{"formula": "gas-phase dissociative ionization e⁻ + SnH2Me2 → SnHMe2⁺ + H + 2 e⁻", "xc": "B2GP-PLYP-D3(BJ)//ωB97X-D3(BJ)", "remark": "not checked against measurements", "minimum energy thermochemically required for the reaction at 0 K [eV]": 9.80}
{"formula": "Ni(CO)⁺ + N2 + 2e⁻ channel in electron ionization of gas-phase Ni(CO)(N2)", "xc": "ωB97M-V//ωB97X-D3(BJ)", "remark": "not checked against measurements; unsure, as CCSD(T) disagrees", "minimum energy thermochemically required for the reaction at 0 K [eV]": 8.13}
{"formula": "the gas-phase dissociative ionization e⁻ + MgH(OEt) → MgH⁺ + OEt + 2 e⁻", "xc": "PBE0-D3(BJ)//ωB97X-D3(BJ)", "remark": "not checked against measurements; a structure keeps a stray imaginary mode", "minimum energy thermochemically required for the reaction at 0 K [eV]": 10.90}
{"formula": "gas-phase DI channel e⁻ + HOCO → 2e⁻ + CO2⁺ + H", "case": "parent molecule: hydroxyformyl radical", "xc": "B2GP-PLYP-D3(BJ)//ωB97X-D3(BJ)", "remark": "not checked against measurements", "minimum energy thermochemically required for the reaction at 0 K [eV]": 13.75}